Compound & Space group & Method & Bulk modulus B [GPa] \\
\hline
MgCo₄Ga₃ & No. 123 & rVV10 & 152 \\